Simulation summary

According to DFT (r2SCAN), tetragonal lanthanum gold silver silicide La2Au3AgSi4 in P-4m2, No. 115 has a length of lattice vector a of 4.407 Å and a cell parameter along the c axis of 10.19 Å.
At the PBEsol+DMFT level, the Ir_Fe defect (next to 8 Fe) in cubic Fe3Al (triiron aluminide) in Fm-3m, No. 225 (1 out of 24) shows a largest long-lived d-shell local moment in the paramagnetic state of 2.287 Bohr magnetons and a highest instantaneous on-site magnetic moment of the d electrons of 2.594 Bohr magnetons.
According to hybrid DFT (HSE06), the Vac_Si (q = 0) defect (site 2 of 3) in tetragonal scandium iridium palladium silicide Sc2IrPd3Si4 in P-4m2, No. 115 (vs. pure elements, 40 atoms/cell) (remark: doubtful: it includes the strain energy of another functional's geometry) has an energy of formation of 1.2 eV.
According to optB88-vdW, the H_i (q = 0) defect in triclinic Nb10Ga3Sn3 intermetallic in P1, No. 1 (simulation box of 32 atoms) has a mean density of states in a window of roughly ±0.4 eV centred on E_F of 0.623 states/eV per atom.
According to DFT (r2SCAN), tetragonal RuAl2 intermetallic in I4/mmm, No. 139 has an E_form of -0.8 eV atom⁻¹.
At the HSE06+D3(BJ) level, the B_Ge defect (next to 2 S and 4 Se) in monoclinic Sn2Ge2SSe7 in Pm, No. 6 (1 out of 4) shows a calculated HOMO-LUMO energy gap ΔE_HL of 0.000 eV.
At the DFT-PBEsol level, the Fe_Ir (q = 0) defect in tetragonal FeIr4Co3 intermetallic in I4/mmm, No. 139 (simulation box of 32 atoms) shows a mean density of states in a window of roughly ±0.4 eV centred on E_F of 1.322 states/eV per atom, a spin polarization ratio near the Fermi energy of 1.57 % and a maximum site-projected spin moment of 2.405 Bohr magnetons.
According to MACE-MPA-0 (machine-learned potential), the Vac_In (q = 0) defect (next to 10 Ca and 2 In) in orthorhombic calcium indium oxide Ca7In3O2 in Cmmm, No. 65 (vs. pure elements, 24 atoms/cell) has an energy of formation of 2.0 eV.
At the DFT-PBEsol level, V3WCo4Ge4 in Pm shows a mean density of states in a window of roughly ±0.4 eV centred on E_F of 0.885 states/eV per atom and an E_mix (ref. VCoGe and WCoGe, both Pnma) of -5.033 meV/atom.
At the DFT-PBEsol level, the (100) surface of tetragonal Mn2B (dimanganese boride) in I4/mcm, No. 140 (7.5 Å thin film) (remark: doubtful) shows a mean density of states in a window of roughly ±0.2 eV centred on E_F of 0.811 states/eV per atom, a spin polarization ratio near the Fermi energy of -5.53 % and a maximum site-projected spin moment of 2.640 Bohr magnetons.
At the DFT-PBEsol level, the tetragonal copper cobalt bromide Cu2CoBr4(101) surface in I-42m, No. 121 (9.9 Å thin film) shows an electron affinity (EA) of 4.9 eV.
According to hybrid DFT (HSE06), Co2PtTe6 in P-31m (remark: doubtful: it includes the strain energy of another functional's geometry) has an E_form of -0.3 eV atom⁻¹.
At the DFT-PBEsol level, a (010) slab of rubidium silver chloride RbAg2Cl3 (slab thickness of about 8 Å, surface indexed in the ordered cell) shows a length of lattice vector a of 4.227 Å, a b-axis length of 13.40 Å, a mean nearest-neighbour distance of 2.666 Å and a height difference Δz between the highest and lowest atoms of 5.768 Å.
According to DFT (r2SCAN), the Ti_Nb (q = 0) defect (8-fold site) in orthorhombic Ti4Nb3Pd intermetallic in Pmmm, No. 47 (vs. pure elements, 32 atoms/cell) has an energy of formation of -0.1 eV.
According to v2-sregTM, the (100) surface of tetragonal Y2HfGa2 intermetallic in P4/mbm, No. 127 (14.5 Å thin film) has a work function φ of 3.3 eV.
At the DFT-PBEsol level, monoclinic Co2Pt2Rh3 intermetallic in Cm, No. 8 shows a volume per atom of 13 Å^3/atom.
According to DFT-PBEsol, the monoclinic hafnium titanium nitride Hf2Ti2N3(001) surface in C2/m, No. 12 (10.1 Å thin film) has a work function φ of 3.5 eV.
According to hybrid DFT (HSE06), the S_O defect (site 4 of 10) in orthorhombic barium tantalum oxide BaTa6O16 in Amm2, No. 38 (1 out of 32) has a calculated largest E_g near the Fermi energy of 2.964 eV and a calculated HOMO-LUMO energy gap ΔE_HL of 2.964 eV.
According to DFT (r2SCAN), the monoclinic palladium gold antimonide Pd6AuSb2(010) surface in C2/m, No. 12 (8.3 Å thin film) has a mean nearest-neighbour distance of 2.688 Å, a separation of the film's two opposite outermost atomic planes of 6.300 Å and a minimum atomic pair distance r_min of 2.645 Å.
According to r2SCAN+rVV10, Ba substituting for Cs in Cs2Sb2Al2O7 in P-3m1 (1 in 6) has a substitution energy E_sub of -0.3 eV.
According to MACE-MPA-0 (machine-learned potential), monoclinic Sr4CuAg3Zn2 intermetallic in Cm, No. 8 has a K_0 of 21 GPa.
According to DFT-PBEsol, tetragonal Pd3AuCu4Sn4 intermetallic in I4mm, No. 107 has an E_form of -0.2 eV atom⁻¹.
At the DSH level, S substituting for Se in Be2SeTe in I-42d (1 in 16) shows a calculated largest E_g near the Fermi energy of 3.317 eV and a calculated HOMO-LUMO energy gap ΔE_HL of 3.317 eV.
At the hybrid DFT (HSE06) level, the Au_Zn defect (site 1 of 4) in monoclinic cadmium mercury zinc sulfide Cd3HgZn4S8 in Pm, No. 6 (1 out of 8) shows a calculated HOMO-LUMO energy gap ΔE_HL of 0.000 eV.